Simulation summary

Task: estimate the r2SCAN result for Sm2Zn5As6 [P3m1, #156].
Answer: V/N 22.5 Å³ per atom

Task: estimate the PBE result for Ti3Co [Pm-3n, #223].
Answer: V/N 14.9 Å³ per atom

Q: What does r2SCAN+U give for Co3MnO4 [R-3m]?
A: The V/N is 10.0 Å³ per atom.

Task: estimate the PBE result for CuTaMoS4 [Pmma, #51].
Answer: V/N 16.9 Å³ per atom

Task: estimate the r2SCAN+U result for CoScAc2O6 [Fm-3m, #225].
Answer: V/N 12.4 Å³ per atom

Q: What does r2SCAN give for scheelite LiLuF4?
A: The V/N is 11.5 Å³ per atom.

Q: What does r2SCAN+D4 give for N2S5O5 [P1, #1] (no spin)?
A: The V/N is 18.0 Å³ per atom.

Q: What does r2SCAN give for PaRu2OsB [P4/mmm, #123]?
A: The V/N is 14.7 Å³ per atom.